Simulation summary

| formula | space group | functional | result |
|---|---|---|---|
| tetragonal MgCo4P2 | P42/mnm | r²SCAN+SOC | orbital moment of Co for c-axis magnetisation 0.030 μ_B; m_L(Co) with spins along the a direction 0.029 μ_B |
| Tl2TiO3 | Pnma | r2SCAN | polaronic hole mass 11 m_e |